{"formula": "Ba2O6ScTa", "sg": "P4/mmm", "xc": "DFT-PBE", "density [g/cm³]": 6.907, "mean distance to the nearest neighbour [Å]": 2.186, "lattice constant a [Å]": 4.132, "lattice constant c [Å]": 8.402, "mean distance from the Sc site to its 6 nearest neighbours [Å]": 2.123}
{"formula": "Ba4O15PbZr5", "sg": "Cmmm", "xc": "DFT-PBE", "density [g/cm³]": 6.423, "mean distance to the nearest neighbour [Å]": 2.281, "lattice constant a [Å]": 5.967, "lattice constant b [Å]": 29.82, "lattice constant c [Å]": 4.220, "mean distance from the Pb site to its 12 nearest neighbours [Å]": 2.982}
{"formula": "Bi2Cu3PS6", "sg": "P-3m1", "xc": "DFT-PBE", "density [g/cm³]": 6.239, "mean distance to the nearest neighbour [Å]": 2.596, "lattice constant a [Å]": 3.769, "lattice constant c [Å]": 18.00, "mean distance from the Cu site to its 6 nearest neighbours [Å]": 2.549}
{"formula": "ordered Ta0.4Nb0.6C", "sg": "P-6m2", "xc": "DFT-PBEsol", "density [g/cm³]": 10.26, "mean distance to the nearest neighbour [Å]": 2.256, "lattice constant a [Å]": 3.027, "lattice constant c [Å]": 14.29, "mean distance from the C site to its 6 nearest neighbours [Å]": 2.258}
{"formula": "CGeS4", "sg": "I-4", "xc": "DFT-PBEsol", "density [g/cm³]": 3.094, "mean distance to the nearest neighbour [Å]": 1.898, "lattice constant a [Å]": 5.314, "lattice constant c [Å]": 8.092, "mean distance from the C site to its 4 nearest neighbours [Å]": 1.825}
{"formula": "A15 V3Ga", "sg": "Pm-3n", "case": "+2% biaxial strain in the (001) plane", "expt.": "unstrained V3Ga (A15 (Cr3Si type), Pm-3n): density 6.6 g/cm³", "xc": "DFT-PBE", "density [g/cm³]": 6.632, "mean distance to the nearest neighbour [Å]": 2.416, "shortest distance from Ga to its first shell of neighbours [Å]": 2.662, "longest distance from Ga to its first shell of neighbours [Å]": 2.707, "strain normal to the (001) plane [%]": -2.340}
{"formula": "LaCrTeO6", "sg": "P-31m", "xc": "DFT (r2SCAN)", "density [g/cm³]": 5.485, "mean distance to the nearest neighbour [Å]": 2.010, "lattice constant a [Å]": 5.280, "lattice constant c [Å]": 10.39}
{"formula": "N2TaTi", "sg": "P-6", "xc": "DFT-PBEsol", "density [g/cm³]": 9.834, "mean distance to the nearest neighbour [Å]": 2.035, "lattice constant a [Å]": 5.116, "lattice constant c [Å]": 5.739, "mean distance from the Ti site to its first shell of neighbours [Å]": 2.055}